DD-PBE0 run on N_O in amorphous In-Ga-Zn-O (In:Ga:Zn = 2:1:1), site average, E_F at the conduction-band edge, referenced to ½N2 and ½O2 (remark: a learned potential made the glass; not checked against measurements, and a related check on crystals missed) finished: ΔE_f (charge +1) = 5.86 eV, ΔE_f (charge -1) = 3.62 eV
r2SCAN on r2SCAN+rVV10 geometries run on hydrogenated amorphous silicon nitride (SiN:H) with 20% H (modelled as Si44N62H26), reaction Si-H + NH3 → Si-NH2 + H2 of one molecule with one Si-H bond, at one 1.48 Å bond picked for a low transition state, with the attacked Si bonded to H at 1.48, N at 1.78, N at 1.81 and N at 1.82 Å, and the leaving H to 1 Si (remark: barely checked against measurements; the glass is a bond-switching model; probably about 0.2 eV too low, to judge by coupled cluster on molecules) finished: energy of the transition state with respect to the separated reactants (free molecule and glass) = 1.07 eV, ΔE‡ relative to the molecule's lowest minimum beside the bond = 1.48 eV
PBEsol ΔSCF on r2SCAN+rVV10 geometries run on dried non-crystalline SiO2 with strained, surface-exposed Si and free OH at an areal density of 1.4 nm⁻², C atom (bonded to 2 H, C and S) of intact adsorbed BuSH, surface coverage 0.69 nm⁻² (remark: not checked against measurements; one small patch, and a learned potential made the glass; the surface is metastable, as it has a lower form) finished: core-level C 1s binding-energy shift (relative to C bonded to 2 H, C and S in gaseous BuSH) = 0.78 eV
PBE0-D3(BJ)//ωB97X-D3(BJ) run on WOCl4(AsH3) → WOCl3(AsH3) + Cl (gas phase) (remark: not checked against measurements) finished: bond strength (BDE, 0 K) = 2.57 eV
r2SCAN+rVV10//rev-vdW-DF2 run on HfBr4 on Si-terminated HfSi(210) (b < c < a setting) (remark: the same calculation in rev-vdW-DF2 missed its lab check on binding energies) finished: free energy of adsorption with harmonic vibrational contributions at 200 °C and 10 Pa = -1.55 eV, free energy of adsorption with harmonic vibrational contributions at 300 °C and 10 Pa = -1.27 eV, free energy of adsorption with harmonic vibrational contributions at 400 °C and 10 Pa = -0.99 eV
HSE06-D3(BJ)//r2SCAN+rVV10 run on H-terminated Si(001)-(2×1) under +1.5% biaxial strain, reaction GeH4(g) + H* → GeH3* + H2(g) (exchange with a surface group; the molecule's Ge atom gives one of its own H atoms to the leaving group, and takes the surface's) at a surface Si atom, periodic surface cell, 2.44 nm² (remark: not checked against measurements) finished: adsorption energy before reaction (negative if bound) = -0.31 eV, reaction energy ΔE, separated reactants → separated products = -0.41 eV, reaction energy ΔE, separated reactants → adsorbed products (before desorption) = -0.45 eV, ΔE_des of the gaseous product = 0.05 eV
PBEsol ΔSCF on r2SCAN+rVV10 geometries run on bare AlN (10-10) substrate, surface Al atom (bonded to 3 N, and to O of the adsorbate; 0.1 Å below the adsorbate-free surface's top heavy atom) beside intact adsorbed EtOH, surface coverage 1.08 nm⁻² (remark: its lab check passed, but had no case like this; its calibration, in a metal, may not carry over; at best metastable, as a reacted form is lower) finished: Al 2p3/2 binding energy (referenced to the vacuum level of the adsorbate-free surface, calibrated to one measured line) = 78.08 eV
PBEsol on r2SCAN geometries run on cobalt disilicide (CoSi2) (Fm-3m, no. 225), slip by 1/2[1-10] on (111), d = 1.53 Å between the atomic planes on either side of the cut (remark: not checked against measurements) finished: γ_usf with in-plane atomic positions held fixed and relaxation along the plane normal = 1857 mJ/m²
HSE run on O-deficient Sn-doped monoclinic Hf0.5Zr0.5O2 (P21/c), 6.25% of cations replaced by Sn and 1.56% of O sites vacant without charge compensation, zero stress, one Hf15Zr15Sn2O63 special quasirandom structure (SQS) (remark: not checked against measurements) finished: average clamped static dielectric constant = 18.8, mean electronic dielectric constant = 4.48, minimum principal value of the static relative permittivity tensor at fixed strain = 15.8, intermediate principal static dielectric constant at constant strain = 19.4, largest eigenvalue of the static dielectric tensor at fixed strain = 21.2
r²SCAN run on interstitial hydrogen in amorphous InGaZnO4, q = -1, d(H–Zn) = 1.67 Å, 1.68 Å, d_min(H···O) = 2.61 Å (remark: a learned potential made the glass; this method's wavenumbers just missed their lab check) finished: highest harmonic wavenumber of H = 1642 cm^-1, net atomic charge of H from Bader analysis = -0.45 e
PBEsol ΔSCF on r2SCAN+rVV10 geometries run on (001)-oriented monoclinic HfO2 after surface hydroxylation (7.6 × 10¹⁴ OH/cm² in bridging sites), N atom (in C8H25HfN4; bonded to 2 C and Hf; one of 2 alike) of reacted Hf(NMe2)4 (turned into C8H25HfN4 (with H from the slab, on Hf and O)), surface coverage 0.95 nm⁻² (remark: its lab check passed, but had no case like this; other products may be lower) finished: N 1s binding energy (referenced to the vacuum level of the adsorbate-free surface, calibrated to one measured line) = 402.95 eV
r²SCAN run on C on Si's site near the interface of nitrided SiO2 on 4H-SiC(11-20), 3.7 Å past interface 2 into 4H-SiC, position bonded to 4 carbon atoms (remark: one site in one model; one charge is only metastable; the same calculation in HSE06 missed its lab check) finished: ε(+1/0) − E_VBM, 4H-SiC = -0.26 eV, ε(0/-1) − E_VBM, 4H-SiC = 2.74 eV, ε(-1/-2) − E_VBM, 4H-SiC = 3.01 eV
ωB97M-V on a saddle from the learned potential OrbMol-v2 run on gas-phase HCl activation by Ni(CO)3 through oxidative addition to yield NiHCl(CO)3 (remark: not checked against measurements; DFT didn't confirm this saddle) finished: electronic energy of the singlet transition state relative to the separated reactants = 55.9 kJ/mol
r2SCAN+rVV10 run on monoclinic P21/c phase of ZrO2 with 1.56% of the O atoms removed for charge compensation and 6.25% of the cations replaced by Al, layer by layer, in adjacent cation planes normal to the b axis of the ferroelectric phase, σ = 0, Zr30Al2O63 supercell finished: effective CN of Al = 4.6, mean bond length at Al sites = 1.886 Å, effective CN of Zr = 6.5, mean bond length at Zr sites = 2.132 Å, effective CN of O = 3.3, mean bond length at O sites = 2.115 Å
PBE0-D3(BJ)/SMD//B3LYP-D4 with 12 explicit outer waters run on 2-electron reduction of [Pt(OH)3(H2O)3]⁺ to [Pt(OH)3(H2O)]⁻ and 2 H2O in aqueous solution (remark: the method's mean absolute error on like measurements is 0.19 V) finished: standard half-cell reduction potential versus SHE = 0.60 V
rev-vdW-DF2 run on the reaction SiSiSi* → Si2* + Si* on Mo(110) (remark: this method missed its lab check; no saddle, as the path falls straight to the products) finished: maximum energy along the proposed reaction path, relative to the adsorbed reactant = 0.53 eV
PBEsol ΔSCF on r2SCAN+rVV10 geometries run on bare Ir(111), surface Ir atom (bonded to H and 9 Ir, and to Al of the adsorbate; 0.1 Å above the adsorbate-free surface's top heavy atom; one of 3 alike) beside reacted AlH3(NMe3) (split into C3H9AlN (on Ir) and 3 × H (on Ir)), coverage 0.98 per nm² (remark: its lab check passed, but had no case like this; other products may be lower) finished: Ir 4f7/2 binding energy (referenced to the Fermi level, calibrated to one measured line) = 60.68 eV, ΔE_B(Ir 4f7/2) relative to the substrate line = -0.13 eV
optB86b-vdW on r2SCAN geometries run on titanium nitride (TiN) (Fm-3m, no. 225), dissolved Fe, rich limits from the elemental reference phases or the onset of spontaneous vacancy formation, neglecting secondary compound phases (remark: the same calculation in r2SCAN missed its lab check) finished: equilibrium E_a for Ti-vacancy-assisted diffusion from the ground-state site, Ti-rich = 5.55 eV, equilibrium activation energy Q for diffusion via N vacancies in the Ti-rich limit, measured from its lowest-energy site = 2.99 eV, equilibrium activation energy Q for diffusion via Ti vacancies in the N-rich limit, measured from its lowest-energy site = 3.04 eV, equilibrium E_a for N-vacancy-assisted diffusion from the ground-state site, N-rich = 10.54 eV
r2SCAN-D4/SMD//B3LYP-D4 run on reaction in water in which peracetic acid oxidizes the Si–Si bond of Si(SiH3)2F–SiH3 (a molecular model of silicon), stepwise oxidation mechanism, 3 additional explicit waters, etchant concentration 1 mol/L (remark: this method missed its lab check; in ωB97M-V/SMD it lies below a neighboring minimum, so is no barrier from that side) finished: free energy of activation from the separated reactants to the first transition state at 25 °C (Si–O bond formation with 2 hydrogen transfers) = 35.1 kJ/mol
HSE run on anatase (titanium dioxide), Cr dopant on a Ti site (remark: less sure for a partly filled d or f shell; the host's gap is unsure; this method missed its lab check) finished: transition level ε(+1/0) measured from the VBM = 1.21 eV, donor ionization energy (+1/0) = 2.48 eV, acceptor ionization energy (0/-1) = 1.81 eV, transition level ε(0/-1) measured down from the CBM = 1.87 eV
r²SCAN run on amorphous In-Ga oxide (In:Ga = 3:1), O atom (bonded to 2 In and 1 Ga; 2.86 Å from the defect) at an O vacancy holding one H (charge +1; as H on metal; the missing O was bonded to 1 In and 2 Ga; nearest metals Ga at 2.1 Å, In at 2.3 Å, Ga at 2.7 Å, Ga at 3.3 Å and In at 3.5 Å) (remark: such values missed their lab check; a learned potential made the glass) finished: oxygen-17 quadrupolar coupling C_Q = 4.97 MHz, electric field gradient asymmetry parameter = 0.34
PBEsol (partly with r2SCAN force constants) + T-matrix and Boltzmann transport run on zinc-blende InP (F-43m), Si on In's site, charge +1, no free-carrier scattering, 1e20 defects/cm³ (remark: the same calculation in r2SCAN missed its lab check on dopants that give free carriers) finished: lattice thermal conductivity κ_L at room temperature in the mass-only approximation for defect scattering = 30.4 W/(m K)
ωB97M-V//ωB97X-D3(BJ) run on the gas-phase protolysis BCl3 + H2O2 → BCl2OOH + HCl finished: enthalpy of reaction at 298 K = -49.2 kJ/mol, ΔG_r at 1 bar and 100 °C = -46.8 kJ/mol, ΔG_r at 1 bar and 200 °C = -46.3 kJ/mol, ΔG_r at 1 bar and 300 °C = -45.9 kJ/mol, ΔG_r at 1 bar and 400 °C = -45.6 kJ/mol
RPBE//rev-vdW-DF2 run on SiCl3I_ads → SiCl3_ads + I_ads on silicon-terminated tetragonal WSi2(112) finished: E_TS − E(gas-phase reactant) = 0.79 eV
rev-vdW-DF2//r2SCAN+rVV10 run on fluorinated α-Al2O3(0001) with 10.2×10¹⁴ F/cm², reaction AlH2* + F* → Al vacancy + AlH2F(g) at a top Al atom (originally bonded to 3 F and 3 O), rebuilt surface structure, A_cell = 1.37 nm² (remark: not checked against measurements; a state may be metastable; the starting site has a lower form; the surface has many rebuilt forms, and lower ones may exist) finished: E_des of the etch product = 3.10 eV
PBE0-D3(BJ)//ωB97X-D3(BJ) run on gas-phase dissociation GeMe(OMe)3 → GeMe(OMe)2 + OCH3 (remark: not checked against measurements) finished: bond strength (BDE, 0 K) = 3.72 eV
ωB97M-V//ωB97X-D3(BJ) run on gas-phase dissociative electron attachment e⁻ + RhMeCl → RhCl⁻ + CH3 (remark: not checked against measurements; spin-contaminated) finished: thermochemical threshold E_th(0 K) = 0.54 eV
LAK on r2SCAN geometries run on amorphous oxide with a metal composition of In:Ga:Zn = 4:2:3, In atom (bonded to 5 O at 2.07 to 2.30 Å), non-defective cell, melt-quench realization 5 (remark: such values missed their lab check, which had only other elements; a learned potential made the glass) finished: ¹¹⁵In NMR quadrupolar coupling parameter C_Q = 300 MHz
HSE06 + transition-state theory with r2SCAN prefactors run on oxygen vacancy in amorphous indium–gallium oxide (In:Ga atomic ratio 1:2), structure 5, 180 atoms per cell (remark: a learned potential made the glass; not checked against measurements) finished: lg(D / cm² s⁻¹) at 100 °C for q = +2 = -16.5, lg(D / cm² s⁻¹) at 200 °C for q = +2 = -13.4, lg(D / cm² s⁻¹) at 300 °C for q = +2 = -11.4, lg(D / cm² s⁻¹) at 400 °C for q = +2 = -10.0
RPBE//rev-vdW-DF2 run on SiCl2 adsorbed on Ni-terminated δ-Ni2Si(100) (axes b < a < c) (remark: the same calculation in rev-vdW-DF2 missed its lab check on binding energies) finished: free energy of adsorption with harmonic vibrational contributions at 200 °C and 10 Pa = -0.55 eV, free energy of adsorption with harmonic vibrational contributions at 300 °C and 10 Pa = -0.29 eV, free energy of adsorption with harmonic vibrational contributions at 400 °C and 10 Pa = -0.04 eV
r2SCAN+rVV10 run on clean Pt(111) surface, reaction Hf(MeCp)2Me2 → Hf(MeCp)Me2* + MeCp* (Hf(MeCp)2Me2 = dimethylbis(methylcyclopentadienyl)hafnium), simulation cell cross-section 1.07 nm² (remark: this method missed its lab check on barriers; a higher saddle may lie on the way; a lower, reacted state exists; crowded by its periodic images; its electronic state is in doubt; the saddle may be that of another motion) finished: activation barrier from the adsorbed state = 0.07 eV
B2GP-PLYP-D3(BJ)//ωB97X-D3(BJ) run on gaseous AlHPh, name: hydrido(phenyl)aluminium (remark: not checked against measurements) finished: VIE = 7.26 eV, IE_ad = 6.40 eV, vertical electron affinity = 0.70 eV, EA_adiab = 1.11 eV, vertical detachment energy of the anion = 1.43 eV